Calculated properties

CdTe in F-43m, (111) CTB, rotation-type twin, compressed by 3% perpendicular to the fault plane, constant-stress enthalpy including the work term by PBEsol on r2SCAN geometries → change in electron potential energy across the fault in the direction of the cation face 0.007 eV
HfO2(-111) (monoclinic, hydroxylated, 2.3 terminal OH nm⁻² + 2.3 bridging OH nm⁻²), surface O atom (bonded to 3 Hf, and to Mo of the adsorbate; 1.2 Å below the adsorbate-free surface's top heavy atom) beside the adsorbed product of the step O-MoF5* + H2O → O-MoF4(OH)* + HF (earlier: MoF6 binds at O-H and loses F as HF), coverage 0.76 × 10¹⁴ cm⁻² by r2SCAN on r2SCAN+rVV10 geometries (remark: the product may have lower forms) → Bader atomic charge q(O) in the electronic ground state -1.22 e, QTAIM charge of O in the presence of the core hole, including the hole's charge -0.79 e
Si(111), with one H on each top Si atom, C atom (in C5H9O2; bonded to 2 C and O) of reacted acetylacetone (enol) (turned into C5H9O2 (with H from the slab, on Si)), coverage 0.87 per nm² by PBEsol ΔSCF on r2SCAN+rVV10 geometries (remark: other products may be lower) → BE(C 1s) relative to E_vac of the surface prior to adsorption (single-line experimental calibration) 290.79 eV
[La(HO2)(H2O)7]²⁺ in aqueous solution, distorted capped square antiprismatic, singlet, ligand bound by 1 O and 1 OH, protonated at coordinated O; ligand, in any protonation state: peroxide by B3LYP-D4/C-PCM with no outer waters → r(La–O_lig) 2.424 Å, bond length from La to the ligand's OH 2.645 Å, shortest La–OH2 bond length 2.656 Å, largest La–O_w bond distance 2.691 Å